transition-state theory on r2SCAN+rVV10 (no better than guessing on published processes) predicts that the initial uptake of Mo(C6H6)2 with no inhibitor on clean Mo(110) surface versus an a-Ta2O5 surface with 4.7 OH groups per nm² (partial pressure of the precursor: 10 Pa) (remark: this method missed its lab check on sticking probabilities; first steps on ideal surfaces, not a film's selectivity; one patch of a glass that a learned potential made; the limits are for a further step that takes 1 s or no time; the slab has a lower form; this approach missed its lab check on selectivity; uptake on Mo(110) may be too high; uptake on Ta2O5 may be too low) has a minimum log10 ratio of the uptake rate on Mo(110) to that on Ta2O5 at 150 °C of 0.0, a minimum log10 ratio of the uptake rate on Mo(110) to that on Ta2O5 at 250 °C of 5.6, a minimum log10 ratio of the uptake rate on Mo(110) to that on Ta2O5 at 350 °C of 5.5, an upper limit of log10 of the uptake rate on Mo(110) over that on Ta2O5 at 150 °C of 5.8, an upper limit of log10 of the uptake rate on Mo(110) over that on Ta2O5 at 250 °C of 7.6 and an upper limit of log10 of the uptake rate on Mo(110) over that on Ta2O5 at 350 °C of 9.3.